Computed values

We ran vdW-DF-cx on the Li_{Al} defect in AlN (aluminum nitride) (1 out of 36) and found that its cell spin magnetic moment is 2 μ_B and its maximum site-projected spin moment is 0.462 μ_B.
We ran vdW-DF-C09 on the Br_{S} defect in monoclinic Ag3SF2 in C2/m, No. 12 (1 out of 5) (remark: doubtful: it includes the strain energy of another functional's geometry) and found that its substitution energy E_sub is -0.8 eV.
When monoclinic Ba4PdRh7Cd4 intermetallic in Cm, No. 8 is calculated with r²SCAN+D3(BJ) (remark: doubtful: it includes the strain energy of another functional's geometry), the E_mix (ref. BaPd2Cd and BaRh2Cd, both Pmmn) is 8.581 meV/atom.
We ran HISS on the (010) face of orthorhombic Sc3InGaN5 (scandium indium gallium nitride) in Imm2, No. 44 (film 9.0 angstroms in thickness) and found that its computed smallest direct gap is 2.666 eV.